Calculated properties

Q: What does PBEsol give for planar-constrained hexagonal h-AlN with 33.3% of the cations replaced by Mg and 16.7% by Ta (stress-free, one quasi-random Al24Mg16Ta8N48 cell) (remark: not checked against measurements)?
A: The unit-cell parameter a is 3.458 Å and the lattice parameter c is 4.237 Å.

Task: estimate the DD-RSH-CAM result for H replacing F in rhombohedral yttrium oxyfluoride (R-3m).
Answer: highest thermodynamically stable charge state 2 e

Q: What does HSE06 on r2SCAN geometries give for a Ga atom (bonded to 4 O at 1.83 to 1.92 Å) in amorphous Ga-Zn oxide (Ga:Zn = 5:1) (defect-free, quenched sample 2) (remark: such values missed their lab check; a learned potential made the glass)?
A: The ⁷¹Ga quadrupole coupling constant (C_Q) is -11.7 MHz.

Q: What does scalar-relativistic PBE0 give for the beryllium–aluminum neutral-atom pair in isolation (lowest electronic state found, relative to the separate atoms) (remark: not checked against measurements)?
A: The interaction energy ΔE_int at 2 Å is -0.221 eV and the interaction energy ΔE_int at 2.2 Å is -0.678 eV.

Q: What does r2SCAN give for Cr replacing Al in sapphire (aluminum oxide) (in its lowest form at each charge) (remark: not checked against measurements)?
A: The (0/-1) defect level above the top of the valence band is 5.51 eV, the dε(0/-1)/dP, referenced to the VBM is 28 meV/GPa and the pressure dependence of the (0/-1) level depth below EC, d(EC − ET)/dP is 22 meV/GPa.

Task: estimate the HSE06 (partly with r2SCAN force constants) + T-matrix and Boltzmann transport result for Pt replacing Ga in beta-gallium(III) oxide (octahedral Ga site, charge +1, no free-carrier scattering, 1e20 defects/cm³) (remark: the same calculation in r2SCAN missed its lab check on dopants that give free carriers; the defect's scattering is probably a little low; the longest shear waves are probably too slow).
Answer: average phonon-defect scattering rate at 1 THz 0.36 ns⁻¹

Q: What does ωB97M-V//r2SCAN+rVV10 give for bis(ethylcyclopentadienyl)ruthenium adsorbed on a full inhibitor layer of butanoic acid (bound by nPrCOOH + OH* → C4H7O2* + H2O; 0.7 per nm²) on methylated amorphous SiO2 (a model of SiOCH), with 2.8 Si-CH3 and 1.4 OH per nm² (1.45 nm² cell) (remark: not checked against measurements; one patch of a glass that a learned potential made; the slab may have a lower form)?
A: The adsorption energy of the intact molecule, negative when bound is -0.78 eV.

Task: estimate the r2SCAN+rVV10 result for a free-standing (011) film of 8 cation layers cut from polar orthorhombic (Pca21) ZrO2 (polar axis c, at +1.5% biaxial strain, bare, faces named by its polarization as cut) (remark: not checked against measurements; the film left that phase as it relaxed, and what it became depends on the search).
Answer: cation interlayer distance d_1,2, counted from the positive polar face 1.076 Å, cation interlayer distance d_2,3, counted from the positive polar face 2.531 Å, cation interlayer distance d_3,4, counted from the positive polar face 1.218 Å, cation interlayer distance d_4,5, counted from the positive polar face 2.442 Å, cation interlayer distance d_5,6, counted from the positive polar face 1.219 Å and cation interlayer distance d_6,7, counted from the positive polar face 2.531 Å

Q: What does rev-vdW-DF2 give for the reaction MoO(acac)2* → Mo(acac)2* + O* on Mo(321) (acac: acetylacetonate)?
A: The Mo–O distance in the transition state, breaking bond is 2.68 Å, the rigid-slab imaginary frequency at the first-order saddle point, given as a positive number is 186 cm^-1, the net Bader charge of the adsorbate at the transition state is -3.40 e and the ZPVE correction to the forward barrier height is -0.03 eV.

Task: estimate the B2GP-PLYP-D3(BJ)//ωB97X-D3(BJ) result for gaseous MnH(CO)5 (name: pentacarbonylhydridomanganese) (remark: not checked against measurements).
Answer: adiabatic electron affinity EA_ad 0.63 eV and anion vertical electron detachment energy (VEDE) 2.30 eV

Task: estimate the r2SCAN + Landauer transport result for the interface between hcp Ru(0001) and fcc Rh(111) (the lowest in energy of 3 small samples, listed from the bottom up, strained by up to 0.3%, close-packed rows parallel, with about 50% of the atoms exchanged at random between the two interfacial planes) (remark: this method missed its lab check on sharp joins of pure metals; the mixing is imposed, and needn't be stable; it has moments that may be an artifact).
Answer: ASR (area-specific resistance) 0.306 fΩ m², electron reflection coefficient R (mean), bottom Ru side incidence 28.8 %, 1 − T̄ for electrons incident from the upper Rh (T̄ = mean transmission probability) 45.2 % and conductance per area from the Landauer formula 1.208 ×10¹⁵ S/m²

Task: estimate the r2SCAN result for an O atom (bonded to 1 In, 1 Ga and 2 Zn; 2.65 Å from the defect) at an O vacancy (charge 0; the missing O was bonded to 1 Ga and 2 Zn; nearest metals Ga at 1.5 Å, Zn at 1.7 Å, Zn at 1.9 Å, Ga at 2.7 Å and Ga at 2.7 Å) in a-InGaZnO4 model prepared by cooling at 270 K/ps (remark: not checked against measurements; a learned potential made the glass; includes a lasting rearrangement of the glass; with the core hole its sign may differ).
Answer: ΔEB(O 1s, initial state) with respect to the pristine-film O average 0.42 eV and initial-state contribution to the O 1s binding energy shift, referenced to the same atom with no defect present -0.04 eV

Q: What does r2SCAN+rVV10//rev-vdW-DF2 give for Co(CH2CHCH2)(CO)3* → Co(CH2CHCH2)(CO)2* + CO* on Si-terminated CoSi2(111) (remark: this method puts whole depositions too far uphill; an adsorbed state has a lower form, perhaps behind a barrier)?
A: The reaction energy E_rxn, non-interacting separate adsorbates is -2.16 eV.

Q: What does PBE0-D3(BJ) give for the gas-phase reaction Lu(OEt)3 → Lu(OH)(OEt)2 + C2H4?
A: The absolute value of the TS imaginary frequency is 1515 cm^-1, the d(C-H) of the breaking bond in the transition state is 1.589 Å, the d(O-C) of the breaking bond in the transition state is 1.656 Å and the forming O-H bond length in the transition state is 1.124 Å.

Task: estimate the rev-vdW-DF2 result for the reaction SiN(C(CH3)(NCH3))(CH3)* → Me-amd* + Si* on Ru/Si-terminated CsCl-type RuSi(110) (Me-amd: N,N'-dimethylacetamidinate) (remark: this method missed its lab check; the barrier may be far too high, as the path may not begin at the reactant's lowest pose).
Answer: activation energy from the adsorbed reactant 0.35 eV

Q: What does optB88-vdW//r2SCAN+rVV10 give for tricarbonyl(trimethylenemethane)ruthenium adsorbed on a full inhibitor layer of 1,2,4-triazole (bound by triazole → C2H3N3*; 3.8 per nm²) on pristine Ru(0001) (1.57 nm² cell) (remark: not checked against measurements; the adsorbed precursor has a lower state, perhaps behind a barrier)?
A: The adsorption energy of the intact molecule, negative when bound is -0.78 eV.

Q: What does r2SCAN+rVV10 give for CHF3 on the TiN(111) surface passivated by a complete layer of NH where the next N layer would be (coverage 1.08 per nm², intact) (remark: an idealized termination)?
A: The d_min(H_ads···Ti_surf), nonbonded is 3.26 Å, the largest change in C–F bond distance upon adsorption is 0.007 Å and the largest change in C–H bond distance upon adsorption is 0.001 Å.

Task: estimate the r2SCAN result for interstitial C in zeta-niobium(V) oxide.
Answer: r_min(C–O), charge state q = +4 1.27 Å, r_min(C–O), charge state q = +3 1.27 Å and r_min(C–O), charge state q = 0 1.24 Å

Q: What does HSE06 on r2SCAN+rVV10 geometries give for a freestanding (100)-oriented brookite (Pbca) TiO2 film 6 cation layers thick (indexed on a 9.2 × 5.4 × 5.1 Å cell, with 1 × (O added as a peroxide) on each face per 28 Å² cell) (remark: this method missed its lab check; the k-mesh can miss a band edge)?
A: The average bulk-referenced IP of the two surfaces is 8.91 eV.

Task: estimate the r2SCAN-D4/SMD//B3LYP-D4 with 12 explicit outer waters result for aqueous complex formation ([Cd(H2O)7]^2+ + SO4^2- = [Cd(SO4)(H2O)5] + 2 H2O) (ligand, in any protonation state: sulfate) (remark: the same calculation in ωB97M-V/SMD missed its lab check; the method's mean absolute error on like measurements is 1.9 log units).
Answer: base-10 logarithm of the binding constant K at 25 °C 4.7

Q: What does r2SCAN + Boltzmann transport with a constant relaxation time give for the sodium palladium oxide NaPd3O4 (Pm-3n) (r2SCAN structure) (remark: this method missed its lab check on Hall coefficients for a constant mean free path)?
A: The ordinary RH at 295 K (low-field limit, negative if electron-like) is 2.09 ×10⁻¹⁰ m³/C.

Q: What does r2SCAN give for the complex formed by Ti replacing Si and interstitial H in beta-silicon nitride (charge +1, C1 symmetry, local vibrational mode: the highest of 4, mainly a stretch of N-H)?
A: The mode kinetic energy fraction on the defect H is 0.93, the fraction of the mode's kinetic energy on one N atom 1.07 Å from the defect H atom is 0.07 and the angle of the mode eigenvector to the crystallographic c axis at the defect's hydrogen atom is 6 degrees.

Q: What does PBEsol give for Ir_2/TaC(100) (clean surface) (lowest form found, unreacted with the surface) (remark: the same calculation in r2SCAN+rVV10 missed its lab check)?
A: The Eb = [n E_adatom/slab − E_cluster/slab − (n − 1) E_slab]/n is 0.56 eV, the E_detach (one atom to an isolated adatom) is 1.11 eV, the E/atom above the bulk metal is 1.36 eV and the per-atom atomization energy of the supported cluster, to free atoms and the bare surface is 7.02 eV.

Task: estimate the HSE06 result for Cr replacing Zn in zinc selenide.
Answer: r_min(Cr–Se), charge state q = +1 2.43 Å and Δr(Cr) from the lattice site, q = +1 0.08 Å

Q: What does ωB97M-V/SMD//B3LYP-D4 with 12 explicit outer waters give for [Ru(H2O)6]³⁺(aq) + HS⁻(aq) ⇌ [Ru(HS)(H2O)5]²⁺(aq) + H2O (ligand, in any protonation state: sulfide) (remark: this method missed its lab check; the method's mean absolute error on like measurements is 1.8 log units)?
A: The base-10 logarithm of the binding constant K at 25 °C is 11.4 and the standard reaction Gibbs energy at 25 °C is -64.9 kJ/mol.

Q: What does rev-vdW-DF2 give for substitutional H on one Si site 1.4 Å below the Si-terminated NiSi2(111) surface (H sits at the side of the vacancy, whose formation is included)?
A: The z(H) − z(top atoms of clean surface) is -0.91 Å, the off-site relaxation distance of hydrogen is 1.09 Å, the distance between H and the closest Ni atom is 1.62 Å, the distance between H and the closest Si atom is 1.71 Å, the q_Bader(H) is -0.34 e and the maximum displacement of the host atoms is 0.19 Å.

Q: What does ωB97M-V/SMD//B3LYP-D4 give for the first intermediate in the aqueous cleavage of the Si-N bond of Si(NHSiH3)2F-NHSiH3 (a cluster model of silicon nitride) by NH2O⁻ (3 further explicit waters, etchant at 1 mol/L, associative path; at this point: adduct)?
A: The Si–N(leaving group) Wiberg bond index is 0.72, the charge of the central Si in Knizia's intrinsic atomic orbital scheme is 1.75 e, the IAO-derived partial atomic charge on the N being displaced is -1.17 e and the new-bond Si–O Wiberg index is 0.52.

Task: estimate the transition-state theory on HSE06-D3(BJ)//r2SCAN+rVV10 result for the reaction NH3(g) → NH2* + H* (dissociative adsorption) at the two atoms of one dimer (bare Si and bare Si) on Si(001)-(2×1) with all other surface sites capped by H (2.36 nm² cell) (remark: r2SCAN+rVV10 missed its lab check on barriers).
Answer: log10 of the rate in s⁻¹ per unoccupied site for gas-phase reactant at 1 Torr crossing the barrier at 1000 °C 4.7, log10(k/s⁻¹) from the adsorbed state at 400 °C 7.4, log10(k/s⁻¹) from the adsorbed state at 600 °C 8.6, log10(k/s⁻¹) from the adsorbed state at 800 °C 9.4 and log10(k/s⁻¹) from the adsorbed state at 1000 °C 10.0

Q: What does r2SCAN ΔSCF give for a Ga atom (with a share of the trapped electrons; neighbours O at 1.90, 1.96 and 2.08 Å; nearest metal Zn at 2.38 Å; 4.02 Å from the defect) at an O vacancy holding one H (charge -1; as H on metal; the missing O was bonded to 1 In, 2 Ga and 1 Zn; nearest metals Zn at 1.8 Å, In at 2.2 Å, Ga at 2.4 Å, Ga at 3.1 Å and Zn at 3.4 Å) in a-In–Ga–Zn–O with cation ratio In:Ga:Zn = 1:2:1 (remark: not checked against measurements; a learned potential made the glass; it may ionize in a larger cell; metals trap two of the electrons, and in HSE06 such forms are almost never as stable as charge +1; without the cell's charged background, about 0.2 eV higher per unit of positive charge)?
A: The core-electron binding energy shift ΔCEBE of Ga 2p from the Ga mean in the defect-free film is -0.58 eV.

Q: What does r2SCAN with HSE06 band edges + a polaron self-interaction correction give for B replacing Hf in hafnon (hafnium silicate) (remark: this method missed its lab check on levels)?
A: The ZPL (e⁻ capture at q = 0) is 5.35 eV, the lattice reorganization energy λ (e⁻ capture, initial q = 0) is 1.32 eV, the mean phonon energy ħω for electron capture at q = 0 is 81 meV, the lower-bound Huang-Rhys factor for capture of an electron by the defect with charge 0 is 16.3, the configuration-coordinate crossing-point barrier for electron capture by the 0 charge state is 3.09 eV and the luminescence band width at 300 K for capture of an electron by the defect with charge 0 is 0.80 eV.

Q: What does B2GP-PLYP-D3(BJ)//ωB97X-D3(BJ) give for the reaction SbF2Cl(g) → SbFCl(g) + F(g) (remark: not checked against measurements)?
A: The bond dissociation energy (BDE) at 0 K is 4.76 eV.

Q: What does r2SCAN+rVV10 give for a single Ru adatom on Ir-substituted W(110) (Ir in 1/4 of the top layer) (remark: not checked against measurements; the added element's arrangement is assumed)?
A: The activation energy for adatom hopping along the easiest direction is 0.972 eV.